MgAl2Se4 (magnesium aluminum selenide) [I-42m, tetragonal], P_{Se} defect, sublattice concentration 1/20 by GGA-PBEsol -> energy of substitution 1.98 eV
B1 InAs, Re_{In} defect, sublattice concentration 1/16 by GGA-PBEsol (remark: doubtful) -> energy of substitution 0.99 eV
In2Ga4P3As3 [P1, triclinic], Cd_{In} defect (next to 2 As and 2 P), sublattice concentration 1/4 by AM05 (remark: doubtful: it includes the strain energy of another functional's geometry) -> energy of substitution 0.63 eV
Bi-Pd compound Bi2Pd [Pa-3, cubic], Pb_{Bi} defect, sublattice concentration 1/16 by r²SCAN -> energy of substitution 0.08 eV
BaH5O3Cl [P4/nmm], Y substituting for Ba, 1 in 4 by r2SCAN+D3(BJ) -> energy of substitution 2.78 eV
Pd-Ni-Sn compound PdNi2Sn [P4/mmm, tetragonal], Ag_{Pd} defect, sublattice concentration 1/8 by PET-OMAD-S (machine-learned potential) -> energy of substitution 1.06 eV
Tl4SiS4 [Cc, monoclinic], Hg_{Tl} defect (site 1 of 4), sublattice concentration 1/16 by HSE -> energy of substitution 1.34 eV
GaAlAsSb [R3m, rhombohedral], Zn_{Ga} defect (next to 4 As), sublattice concentration 1/8 by r2SCAN+SOC -> energy of substitution 0.39 eV
LiCd2GaSe4 (lithium cadmium gallium selenide) [I-4, tetragonal], Zn_{Li} defect, sublattice concentration 1/4 by optB88-vdW (remark: doubtful: it includes the strain energy of another functional's geometry) -> energy of substitution 1.84 eV
Y-Pd-Ag compound Y2PdAg [Fm-3m, cubic], Au_{Ag} defect, sublattice concentration 1/8 by PET-MAD-S 1.6 (machine-learned potential) -> energy of substitution -1.28 eV
Pb3Zr2TiO9 [Amm2], Sb substituting for Zr, 1 in 4 by OFR2 (remark: doubtful: it includes the strain energy of another functional's geometry) -> energy of substitution 7.29 eV
orthorhombic PdSe2 [Pbca, orthorhombic], Zr_{Pd} defect, sublattice concentration 1/8 by SevenNet-l3i5 (machine-learned potential) -> energy of substitution -1.87 eV
Hf-Co-Al compound HfCo2Al5 [I4/mmm, tetragonal], Pt_{Co} defect, sublattice concentration 1/8 by MACE-MPA-0 (machine-learned potential) -> energy of substitution -0.90 eV
Hf2S3Se [P3m1], Cl substituting for S (site 1 of 3), 1 in 12 by rev-vdW-DF2 -> energy of substitution -0.01 eV
BaAu6Si8 (barium gold silicide) [R-3, rhombohedral], Ge_{Si} defect (6-fold site), sublattice concentration 1/16 by r2SCAN+SOC -> energy of substitution 0.18 eV
WPd7 [I4/mmm], Pt substituting for Pd (next to 8 Pd and 4 W), 1 in 28 by r²SCAN -> energy of substitution -0.32 eV
ZrS [P4/nmm], Mg substituting for Zr, 1 in 16 by vdW-DF3-opt2 (remark: doubtful: it includes the strain energy of another functional's geometry) -> energy of substitution 0.83 eV
Zr-V-Al compound Zr2VAl3 [R-3m, rhombohedral], Zn_{Al} defect, sublattice concentration 1/12 by GGA-PBEsol -> energy of substitution 0.33 eV
KLaS2 (potassium lanthanum sulfide) [R-3m, rhombohedral], Ti_{La} defect, sublattice concentration 1/7 by PET-OMat-S+D3(BJ) (machine-learned potential) -> energy of substitution 3.11 eV
Hf5Zr2C3N4 [Cm, monoclinic], S_{N} defect (site 3 of 4), sublattice concentration 1/12 by r2SCAN+D3(BJ) -> energy of substitution 1.88 eV
GeS [Amm2, orthorhombic], Sn_{Ge} defect (4-fold site), sublattice concentration 1/12 by r2SCAN+rVV10 -> energy of substitution -0.47 eV
Ni2Ge (nickel germanide) [P63/mmc, hexagonal], Sn_{Ge} defect, sublattice concentration 1/12 by TM (remark: doubtful: it includes the strain energy of another functional's geometry) -> energy of substitution 0.52 eV
K2NaFeO3 (potassium sodium iron oxide) [Cmme, orthorhombic], Br_{O} defect (next to 1 Fe), sublattice concentration 1/12 by r2SCAN+rVV10 -> energy of substitution 1.39 eV
Sr5Pb3F (strontium lead fluoride) [Fmmm, orthorhombic], N_{F} defect, sublattice concentration 1/4 by r2SCAN+rVV10 -> energy of substitution 6.12 eV